r²SCAN gives CdZn6Se3Te4 (space group R3m) (+2% biaxial strain in the (0001) plane) a unit-cell edge length a of 4.313 angstrom, a cell parameter along the c axis of 71.99 angstrom, a density ρ of 5.379 g cm⁻³, a mean nearest-neighbor separation of 2.564 angstrom, a minimum distance from Te to its nearest neighbors of 2.631 angstrom and a distance from Te to its farthest first-shell neighbor of 2.807 angstrom.